We ran PBEsol+D3(BJ) on monoclinic Bi2In8AsP3 in Pm (remark: doubtful: it includes the strain energy of another functional's geometry) and found that its formation energy per atom is 0.0 eV per atom.
We ran SOGGA on AgAu3O4 in P1 (remark: doubtful: it includes the strain energy of another functional's geometry) and found that its formation energy per atom is -0.1 eV per atom.
When NaSnTe2 in I4/mcm is calculated with vdW-DF-cx, the formation energy per atom is -0.5 eV per atom.
We ran r2SCAN+D3(BJ)-ATM on C6H4F4Br2N2 in P-1 and found that its formation energy per atom is -0.5 eV per atom.
When monoclinic Ga3Au3S3Te2Se in Cm is calculated with LDA (remark: doubtful: it includes the strain energy of another functional's geometry), the formation energy per atom is -0.2 eV per atom.
When Hf2In2C in R-3m is calculated with HSE06 (remark: doubtful: it includes the strain energy of another functional's geometry), the formation energy per atom is -0.6 eV per atom.
We ran MACE-MPA-0+D3(BJ) (machine-learned potential) on tetragonal Sc2ZnGeN4 in I-42m and found that its formation energy per atom is -1.0 eV per atom.
We ran LDA on hexagonal NbHf3C2Si2 in P-6m2 (remark: doubtful: it includes the strain energy of another functional's geometry) and found that its formation energy per atom is -0.8 eV per atom.
When orthorhombic Ta5WSi8 (tantalum tungsten silicide) in Amm2 is calculated with PET-OMAD-S (machine-learned potential), the formation energy per atom is -0.4 eV per atom.
When cubic Rb3TaS4 (rubidium tantalum sulfide) in I-43m is calculated with PET-OMat-S (machine-learned potential), the formation energy per atom is -1.2 eV per atom.
We ran PBEsol on tetragonal intermetallic Sc3Au5 in P4/mmm and found that its formation energy per atom is -0.8 eV per atom.
We ran LDA on tetragonal Cd8S3Se4Te in P4/mmm and found that its formation energy per atom is -0.5 eV per atom.